First-principles data

Me3Si-N(CH3)2 on the bare InAs(110) surface, associative (non-dissociative) adsorption at 0.64 nm⁻² by r2SCAN+rVV10 -> shortest adsorbate–surface N–In distance 2.41 Å, largest Si-N bond length change upon adsorption 0.080 Å, largest C-N bond length change upon adsorption 0.031 Å, largest Si-C bond length change upon adsorption -0.020 Å